Computed values

rhombohedral MgHg4Te5 (space group #160), (010) surface, 9.2 Å slab by DFT-r2SCAN → conduction band minimum below the vacuum level 4.1 eV
monoclinic Ta11Ru (space group #12), neutral vacancy on the Ta sublattice (site 4 of 5), 24 atoms per supercell by DFT-HSE06 → density of states N(E) averaged over approximately EF ± 0.4 eV 0.874 states/eV per atom
monoclinic LiPrO2 (space group #14) by DFT-PBEsol → minimum nearest-neighbour distance 1.891 Å
Ba5CaMg4 (space group P4/mmm), (101) surface, 16.7 Å film by DFT-r2SCAN → mean nearest-neighbour distance 3.721 Å, distance between the top and bottom atomic planes of the slab 16.12 Å, minimum nearest-neighbour distance 3.277 Å
trigonal HfSnS3Te (space group #156), P-for-S substitution (site 1 of 3), 1 out of 12 by r²SCAN+D3(BJ) → a 3.729 Å, c-axis length 12.10 Å, average bond length at the dopant site (3 nearest neighbors) 2.577 Å, relative change in volume per atom -3.061 %
zeta′-Au5Sn, Y-for-Au substitution (next to 10 Au and 2 Sn), 1 out of 20 by mBEEF (remark: doubtful: it includes the strain energy of another functional's geometry) → substitutional energy -2.5 eV
orthorhombic Y5Ge3 (space group #69), neutral C interstitial, 32-atom supercell, Y-rich conditions by r²SCAN+SOC (remark: doubtful: it includes the strain energy of another functional's geometry) → defect formation enthalpy ΔHf 0.3 eV
orthorhombic Lu5Sn3O (space group #69), neutral vacancy on the O sublattice, pure-element reservoirs, 36-atom supercell by r²SCAN+rVV10 → defect formation enthalpy ΔHf 6.8 eV
cubic MoRh7 (space group #225), neutral Mo-on-Rh antisite (next to 2 Mo and 10 Rh), 32 atoms per supercell by r²SCAN+D3(BJ)-ATM → density of states N(E) averaged over approximately EF ± 0.4 eV 1.035 states/eV per atom
orthorhombic GeO (space group #31), sheet, 4 layers thick by r²SCAN+rVV10 → mean nearest-neighbour distance 1.921 Å, z_max − z_min of the atomic positions 15.74 Å, average spacing between adjacent layers 4.530 Å
tetragonal Mg2CeSi2 (space group #123) by DFT-PBEsol (remark: doubtful: the average over energy may be far from the value at the Fermi level itself, and can even change the other way) → density of states N(E) averaged over approximately EF ± 0.4 eV 1.815 states/eV per atom
ramsdellite-type TiO2, Zn-for-Ti substitution, 1 out of 8 by TM → net spin magnetisation per cell 1.998 Bohr magnetons, maximum site-projected spin moment 0.520 Bohr magnetons
orthorhombic Fe4Co4Pt (space group #44) by PET-OMat-S (machine-learned potential) → V/N 12 Å^3/atom
orthorhombic RbAuS2 (space group #63) by DFT-r2SCAN → ΔEf -0.7 eV atom⁻¹
C40 TaSi2 (space group #181), (11-20) surface, 7.9 Å slab by DFT-PBEsol → density of states N(E) averaged over approximately EF ± 0.2 eV 0.515 states/eV per atom
hexagonal YAgAl (space group #187), neutral Y-on-Ag antisite, pure-element reservoirs, 36-atom supercell by rev-vdW-DF2 (remark: doubtful: it includes the strain energy of another functional's geometry) → defect formation enthalpy ΔHf 1.5 eV
tetragonal Mg4AgGa5 (space group #123), (101) surface, 6.0 Å slab by DFT-r2SCAN → mean nearest-neighbour distance 2.708 Å, distance between the top and bottom atomic planes of the slab 5.475 Å, minimum nearest-neighbour distance 2.607 Å
Pb2SnSSe2 (space group Imm2), (100) surface, 8.4 Å film by DFT-HSE06 → ionisation energy 4.8 eV
tetragonal ZrTiGe2O8 (space group #82) by DFT-HSE06 → ΔEf -2.5 eV atom⁻¹
PdNi, (001) film, about 9 Å thick ({311} on the underlying cubic axes), with Pt for the outermost Pd by DFT (LDA) → workfunction 5.8 eV
monoclinic Sn2GeSi11 (space group #8), neutral vacancy on the Si sublattice (site 3 of 11), pure-element reservoirs, 42-atom supercell by DFT-PBEsol (remark: doubtful) → defect formation enthalpy ΔHf 1.3 eV
δ′-Ti2N, Au-for-Ti substitution, 1 out of 20 by r²SCAN+SOC → density of states N(E) averaged over approximately EF ± 0.4 eV 0.516 states/eV per atom
orthorhombic CaAu2SiSe4 (space group #23) by DFT-PBEsol → V/N 25 Å^3/atom
trigonal RaCd2P2 (space group #164), (11-20) surface, 11.0 Å slab by BEEF-vdW (remark: doubtful: it includes the strain energy of another functional's geometry) → surface formation energy 0.6 J/m^2